DFT (PBEsol) predicts that a neutral Si vacancy (site 2 of 5) in Si5C (P-3m1) (36-atom cell, Si-rich) has a formation energy of 1.47 eV.
DFT (PBEsol) gives a neutral Hf-on-Re antisite (next to 6 Hf and 6 Re) in Hf9Re4O3 (P63/mmc) (32-atom cell, from the pure elements) a formation energy of 0.33 eV.
DFT (r2SCAN) gives the neutral O vacancy (site 1 of 2) in magnesium yttrium hafnium oxide MgY$_2$HfO$_6$ (R3, no. 146) (40-atom simulation cell, with respect to the elemental phases) a formation energy of 7.17 eV.
DFT (PBEsol) gives a neutral As vacancy (4-fold site) in Sr2Pd4PAs3 (P-4m2) (40-atom cell, from the pure elements) a formation energy of 0.99 eV.